Computed values

- Sc4Ni4Ga3Si in P2/m: AM05 calculated energy gap 0.00 eV
- AgZnTe2 (110) in I-42d, tetragonal, t_film = 8.8 Å: vdW-DF2 work function 5.61 eV
- CuSn2GaO4 in C2/m, monoclinic: r²SCAN cell volume per atom 14.0 Å3/atom
- chalcopyrite copper indium telluride, Cd-on-Cu substitution, 1 of 8 replaced: r²SCAN calculated width of the largest electronic gap close to EF 0.327 eV, calculated E_gap (HOMO-LUMO) 0.000 eV; vs expt.: undoped CuInTe2 (I-42d): band gap = 0.96 eV
- SrBiO3 in R3, rhombohedral, neutral Sr vacancy defect (site 2 of 2), 30-atom host supercell, chemical potentials taken from the elemental phases: optB88-vdW (remark: doubtful: it includes the strain energy of another functional's geometry) defect formation enthalpy ΔHf 8.29 eV
- Pt3Pd3Ge2Si in P-6: HSE06 average DOS within approximately ±0.4 eV of the Fermi level 0.157 states/eV per atom, arithmetic mean of the Voigt and Reuss shear moduli 52.51 GPa, Young's modulus (Voigt–Reuss–Hill average) 144.7 GPa, C11 265.2 GPa, C12 179.6 GPa, C13 176.2 GPa
- LaPdIn in P-62m: PET-OMat-S (machine-learned potential) formation energy -0.82 eV/atom
- WTi3C4 (100) in I4/mmm, tetragonal, t_film = 10.7 Å: HSE12s average DOS within approximately ±0.2 eV of the Fermi level 0.220 states/eV per atom
- ordered MgSe0.5Te0.5 (11-20) in R-3m, rhombohedral, t_film = 8.0 Å: HSE06 electron affinity 3.52 eV
- ordered Sn0.375Ge0.625 in P-4m2, tetragonal, neutral Ge vacancy defect (next to 4 Ge), 32-atom simulation cell: r²SCAN average outward breathing displacement of the defect's nearest neighbours -0.295 Å, largest host-atom relaxation distance 0.336 Å
- MgZnGe2P4 in I-4: r²SCAN cell volume per atom 21.0 Å3/atom
- Sc3Pd2Zn3 (10-10) in P-62m, hexagonal, t_film = 17.9 Å: r²SCAN work function 3.38 eV
- In3Te in R-3m, (11-20) surface, 8.2 Å film: r2SCAN+SOC average DOS within approximately ±0.2 eV of the Fermi level 0.359 states/eV per atom
- YHfIr2 (110) in P4/mmm, tetragonal, t_film = 6.8 Å: vdW-DF2 work function 4.26 eV
- K2BF6 in Cm, monoclinic: r²SCAN b 5.274 Å, angle β between the conventional lattice vectors a and c 91.93 degrees
- NbW2Mo (010) in Immm, orthorhombic, t_film = 4.5 Å: MS0 (remark: doubtful: it includes the strain energy of another functional's geometry) surface energy σ 3.12 J/m²
- Pb2Sn2S3Te in P-1, triclinic, neutral antisite S on the Pb sublattice, 32-atom host supercell, chemical potentials taken from the elemental phases: LDA (remark: doubtful: it includes the strain energy of another functional's geometry) defect formation enthalpy ΔHf 1.65 eV
- Fr2RuF6 in P-3m1, neutral Ru interstitial, 27-atom cell, from the pure elements: PBEsol defect formation enthalpy ΔHf 4.48 eV
- Mg6PtGa2 (10-10) in P-62m, hexagonal, t_film = 6.7 Å: PBEsol surface energy σ 0.90 J/m²
- KPbF2Br in Cmcm, orthorhombic: PBEsol vt (polycrystal) 1.306 km/s, elastic-constant Debye temperature TD 155.5 K
- Sr2Zn6Ga3 in P-62m, hexagonal: PBEsol average DOS within approximately ±0.4 eV of the Fermi level 0.407 states/eV per atom
- Zr4PtIn2Ga in I4/mmm, tetragonal: SevenNet-l3i5 (machine-learned potential) (remark: doubtful: it relaxed to a cell whose proportions differ from the given one's by over 8%) formation energy -0.53 eV/atom
- strontium hexafluorotitanate (11-20) in R-3m, rhombohedral, t_film = 3.6 Å: HSE06 VBM depth below vacuum 10.72 eV
- Ca2AlSi, (010) slab, ~11 Å thick, indexed on the ordered crystal's axes, outermost Ca replaced by Zr: PBEsol work function 4.10 eV
- ZrNi2Si2 in I4/mmm, tetragonal, Au-on-Si substitution, 1 of 10 replaced: r2SCAN-L average DOS within approximately ±0.4 eV of the Fermi level 0.651 states/eV per atom
- Nb2VMo in F-43m: r²SCAN average DOS within approximately ±0.2 eV of the Fermi level 1.171 states/eV per atom, average band velocity magnitude at EF 4.979 10⁵ m/s
- PtAl4Ge (101) in P4/mmm, tetragonal, t_film = 6.9 Å: BLYP (remark: doubtful: it includes the strain energy of another functional's geometry) surface energy σ 0.62 J/m²
- MgPtO3 (11-20) in R3c, rhombohedral, t_film = 5.2 Å: r²SCAN mean NN distance 1.944 Å, film thickness measured between the outermost atomic centers 4.350 Å, minimum distance between any two atoms 1.829 Å
- Nb5S2 in P-1, triclinic, neutral C in an interstitial position, supercell size: 28 atoms, chemical potential limit: S-rich: WC (remark: doubtful: it includes the strain energy of another functional's geometry) defect formation enthalpy ΔHf -0.82 eV
- LuRhSn in P31m, trigonal, Ag-on-Rh substitution (next to 6 Lu and 3 Sn), 1 of 9 replaced: PBEsol average DOS within approximately ±0.4 eV of the Fermi level 0.478 states/eV per atom
- TaCoCuAl in P4mm, tetragonal: PBEsol average DOS within approximately ±0.2 eV of the Fermi level 0.610 states/eV per atom, average band velocity magnitude at EF 3.645 10⁵ m/s, arithmetic mean of the Voigt and Reuss shear moduli 86.73 GPa, Young's modulus (Voigt–Reuss–Hill average) 225.6 GPa, C11 269.9 GPa, C12 152.9 GPa
- hcp Au in P63/mmc, (11-20) surface, 8.6 Å film: HSE06 (remark: doubtful: it includes the strain energy of another functional's geometry) surface energy σ 0.89 J/m²; vs expt.: Au (Fm-3m): mean surface energy = 1.39 J/m² (at melting point)